We ran PET-OMat-S (machine-learned potential) on cubic CaF2 (+3% uniaxial strain along [001], other dimensions held) and found that its total energy per atom referenced to zero strain is 5.918 meV/atom and its uniaxial tensile stress (negative in compression) is 4.420 GPa.

We ran GFN1-xTB (tight binding) on ordered Ge0.25Si0.75 (No. 44) (+1.5% biaxial strain in the (010) plane) and found that its total energy per atom referenced to zero strain is 5.327 meV/atom and its ⟨σ_∥⟩ (tension positive) is 2.450 GPa.